formula	system	method	lowest optical phonon frequency at q = 0 [cm^-1]
solid Mn(C14H23)2 (C14H23 has SMILES CC(C)c1cc(C(C)C)c(C(C)C)[cH-]1)	P-1 molecular crystal with 1 formula unit in the primitive unit cell	rev-vdW-DF2	31